First-principles data

With r2SCAN, we obtain for Mg4Pt15In (P4/mmm, no. 123) a permittivity at 633 nm (ε1) of -4.3 and a permittivity at 633 nm (ε2) of 29. Calculations on Rh2SiSb (Pmn21, no. 31) with r2SCAN yield a permittivity at 633 nm (ε1) of 12 and a permittivity at 633 nm (ε2) of 20. Calculations on ordered LaGe0.5Si1.5 (Pmm2, no. 25) with r2SCAN yield a permittivity at 633 nm (ε1) of -9.5 and a permittivity at 633 nm (ε2) of 16. With r2SCAN, we obtain for Hf3Pd4P3 (Pnma, no. 62) a permittivity at 633 nm (ε1) of 11 and a permittivity at 633 nm (ε2) of 22.